vdW-DF-cx predicts that Br substituting for Ga (3-fold site) in FeGa3 (P42/mnm) (1 in 24) (remark: doubtful: the moment doesn't fit the electron count, so bands are partly filled on this k-mesh) has a calculated gap between filled and empty levels of 0.000 eV.
HSE predicts that iodine on the tellurium site (site 3 of 4) in Hg3SeTe2 (P3m1, #156) (on 1 of 16 sublattice sites) has a calculated gap between filled and empty levels of 0.000 eV.
HSE predicts that neutral antisite gallium on the niobium sublattice in ordered NbGa1.5Al1.5 (P-4m2, #115) (32-atom simulation cell) has a calculated gap between filled and empty levels of 0.027 eV.
DFT-LDA gives cadmium on the indium site (site 5 of 5) in ordered In0.875Ga0.125Te (C2, #5) (on 1 of 14 sublattice sites) a calculated gap between filled and empty levels of 0.000 eV.
rVV10 predicts that Ga9In15Te12As2Se10 (Cm, #8) (distant dopant pair) has a calculated gap between filled and empty levels of 0.000 eV.
GGA-PBEsol predicts that AlIn3As2Sb2 (P1, #1) has a calculated gap between filled and empty levels of 0.000 eV.
optB86b-vdW predicts that tin on the antimony site (site 2 of 3) in SbS (P-3m1, #164) (on 1 of 24 sublattice sites) has a calculated gap between filled and empty levels of 0.000 eV.
r²SCAN predicts that phosphorus on the silicon site (site 1 of 4) in ordered Ge0.75Si0.25 (P3m1, #156) (on 1 of 12 sublattice sites) has a calculated gap between filled and empty levels of 0.000 eV.